First-principles data

compound  space group  theory  average volume per atom [Å3/atom]
AgVMoTeO8  No. 14  r²SCAN  14.4